DFT results

| Formula | Space group | Case | Theory | Remark | Energy of substitution [eV] |
|---|---|---|---|---|---|
| 6H-ZnS | P63mc | Te substituting for Zn (site 2 of 3), 1 in 24 | r²SCAN+D3(BJ)-ATM | - | 4.38 |
| B2PSb | R3m, rhombohedral | substitutional Si on the P site (site 2 of 2), 1 out of 18 | LDA | doubtful: it includes the strain energy of another functional's geometry | 0.48 |